HSE06 predicts that Hf on Al's site in theta-Al2O3 [C2/m] (charge 0, spin 1/2, on the Al site with 6 O at a mean 1.93 Å, about Cs symmetry, nucleus: Al with 4 O at 1.76 to 1.79 Å, 3.0 Å from the atom with the most spin, mean of 2 alike) (remark: the sign means little, as η is near 1) has a ²⁷Al CQ of -5.03 MHz and a η_EFG of 0.93.
r2SCAN on HSE06 geometries gives a complex of C on the N site and Li on the Al site (C_{N}–Li_{Al}) in wurtzite aluminum nitride [P6₃mc, #186] (charge -2, spin 1/2, about C3v symmetry, nucleus: Al with 4 N at 1.83 to 1.91 Å, 4.88 Å from the atom with the most spin, mean of 3 alike) a ²⁷Al CQ of -5.48 MHz and a N↑ − N↓ in the atom's Voronoi cell of 0.002 electrons.